DFT results

r²SCAN predicts that Sr2Sn2Te (R-3m) has a bulk modulus of 37 GPa.

r²SCAN predicts that Ni<sub>4</sub>Er<sub>3</sub>Ge<sub>4</sub> (#71) has a formation energy of -0.78 eV per atom.

r2SCAN+U gives CuCrTiO4 (C2/m) a density of 4.97 g/cm³.

r2SCAN+U predicts that CuMgO2 (Cmmm) has a formation energy of -1.89 eV per atom.